CaLaAl3O7 (Cmm2) | DFT-r2SCAN | maximum longitudinal piezoelectric coefficient e_33* 0.42 C m⁻² | maximum longitudinal piezoelectric coefficient d_33* 4.6 pC/N | maximum shear piezoelectric response d_shear 12.3 pC/N | magnitude of the hydrostatic piezoelectric strain constant 0.2 pC/N | piezoelectric voltage constant g_33 maximized over crystal orientation 40.7 mV m/N | largest electromechanical coupling k_t² 0.7 %
Ba2NiRuO6 (R-3m) | r2SCAN+U | mean Ba on-site force constant 81 N/m | mean Ni on-site force constant 190 N/m | mean Ru on-site force constant 547 N/m | mean O on-site force constant 151 N/m
WMoSe3S (P-6m2), at T = 300 K | r2SCAN+rVV10 | median free path ℓ of the phonons that carry heat 190 nm | median velocity of the phonons responsible for heat conduction 2.8 km/s | median phonon lifetime (heat-carrying modes) 53 ps
Cs2Sn(IO3)6 (R-3), at 300 K | DFT-r2SCAN | κ_lat 1.0 W m-1 K-1 | k_L (no isotope scattering) 1.0 W m-1 K-1 | κ_ph with boundary scattering for 100 nm grains 0.88 W m-1 K-1 | lattice thermal diffusivity 0.55 mm²/s | volumetric heat capacity at constant volume 1.87 MJ/(m³ K) | heat-capacity-weighted anharmonic linewidth (% of frequency) 3.3
zircon (ZrSiO4), holes | r2SCAN + spin-orbit coupling | maximum S²σ/τ at 300 K for abs(S) ≥ 100 μV/K 9.6 ×10¹⁰ W/(m K² s)
Cu2CdSiSeS3 (Cm) | DFT-r2SCAN (remark: without LO-TO splitting) | top zone-centre optical mode 494 cm⁻¹
hexagonal YGaO3 (P6_3cm) | DFT-r2SCAN (remark: signs depend on the cell's orientation) | piezoelectric stress constant (e15) 0.07 C m⁻² | piezoelectric stress constant (e31) -0.01 C m⁻² | piezoelectric stress constant (e33) 0.09 C m⁻²
GdZnAsO (P4/nmm) | DFT-r2SCAN | highest phonon frequency ω_max 562 cm⁻¹ | highest zone-center longitudinal optical phonon frequency 530 cm⁻¹ | first moment of the normalized phonon density of states 204 cm⁻¹ | Debye temperature from the first moment of the phonon density of states 392 K | width of the largest phonon bandgap 66 cm⁻¹ | zero-point energy (ZPE) 38.0 meV atom⁻¹
Ba2Bi2O5 (P2_1/c), electron carriers | HSE06 + spin-orbit coupling | thermopower at 600 K for a doping level of 1e+18 cm⁻³ -523 μV K⁻¹ | thermopower at 600 K for a doping level of 1e+19 cm⁻³ -326 μV K⁻¹ | thermopower at 600 K for a doping level of 1e+20 cm⁻³ -148 μV K⁻¹ | thermopower at 600 K for a doping level of 1e+21 cm⁻³ -37 μV K⁻¹
Ag2InGaSe4 (I-4), holes | HSE06 + spin-orbit coupling | thermopower at 900 K for a doping level of 1e+18 cm⁻³ 674 μV K⁻¹ | thermopower at 900 K for a doping level of 1e+19 cm⁻³ 481 μV K⁻¹ | thermopower at 900 K for a doping level of 1e+20 cm⁻³ 291 μV K⁻¹ | thermopower at 900 K for a doping level of 1e+21 cm⁻³ 136 μV K⁻¹
Cu2Ga2SeS3 (C2), electron carriers | r2SCAN + spin-orbit coupling | maximum S²σ/τ at 900 K for abs(S) ≥ 100 μV/K 7.5 ×10¹⁰ W/(m K² s)
BBO (R-3c) | DFT-r2SCAN | vibrational Helmholtz free energy at 50 K 104 meV atom⁻¹ | vibrational Helmholtz free energy at 100 K 102 meV atom⁻¹ | vibrational Helmholtz free energy at 200 K 92 meV atom⁻¹ | vibrational Helmholtz free energy at 298 K 75 meV atom⁻¹ | vibrational Helmholtz free energy at 600 K -5 meV atom⁻¹ | vibrational Helmholtz free energy at 1000 K -159 meV atom⁻¹